clean (0001) facet of Ru, reaction HfCp(NMe2)3 → C11H22HfN3* + H* (by C-H scission; HfCp(NMe2)3 = (cyclopentadienyl)tris(dimethylamido)hafnium) at a full inhibitor layer of isopropanol (bound by iPrOH → C3H7O* + ½ H2; 3.8 per nm²), less one molecule per cell,, surface cell area 1.57 nm²
functional: r2SCAN+rVV10
remark: an unconfirmed saddle; the inhibitors move aside, over an unknown barrier
net Bader charge of the reacting C atom at the TS: -0.28 e
net Bader charge of the reacting H atom at the TS: -0.03 e